First-principles data

## Se substituting for Si on the film side of the interface between Si and amorphous Ti0.50Si0.50 (sample 21, site 12, coordinated by 6 Ti and 1 Si)
PET-MAD (a learned potential, unrelaxed) results
segregation energy from the bulk: -1.21 eV

## P_i in the a-Ti0.50Si0.50 layer of a contact to Si (site 3, coordination 1 Ti + 6 Si, sample 22)
r2SCAN (VASP, relaxed) results
segregation energy from the bulk: -0.208 eV
shift of the electron barrier: -0.0954 eV
volume added by the dopant: 8.35 Å³

## Si-site antimony within amorphous Ti0.50(Si,Ge)0.50 contacting Si0.5Ge0.5 (site 6 of wide sample 10, neighbouring atoms: 4 Ti, 2 Si)
r2SCAN (VASP, relaxed, spin orbit: False) results
segregation energy from the bulk: -0.994 eV
shift of the electron barrier: 0.000911 eV
volume added by the dopant: 6.37 Å³

## silicon contacted by amorphous Ti0.33Si0.67 (sample 4) with In in place of Si at site 1 of plane 3 (4 neighboring Si atoms)
PET-MAD (a learned potential, unrelaxed) results
segregation energy from the bulk: 0.31 eV

## Sb for Si in plane 2 (site 3, with 2 Ti and 4 Si as neighbours) at a contact of amorphous Ti0.50Si0.50 on Si, sample 14
r2SCAN (VASP, relaxed, force limit: 0.01, spin orbit: False) results
segregation energy from the bulk: -0.987 eV
shift of the electron barrier: -0.0353 eV
volume added by the dopant: 11.3 Å³

## As for Si in plane 3 (site 1, with 4 Si as neighbours) at a contact of amorphous Ti0.33Si0.67 on Si, sample 4
HSE06 with spin–orbit coupling results
segregation energy from the bulk: -0.767 eV
shift of the electron barrier: -0.806 eV

## Si-site Ga at the junction of amorphous Ti0.62(Si,Ge)0.38 with Si0.5Ge0.5 (sample no. 3, layer 2, site no. 1, local environment: 1 Ge, 3 Si)
HSE06 with spin–orbit coupling results
segregation energy from the bulk: -0.513 eV
shift of the electron barrier: 0.104 eV

## Se for Ge in plane 3 (site 7, with 2 Ge and 2 Si as neighbours) at a contact of amorphous Ti0.50(Si,Ge)0.50 on Si0.5Ge0.5, wide sample 7
PET-MAD (a learned potential, unrelaxed) results
segregation energy from the bulk: -0.407 eV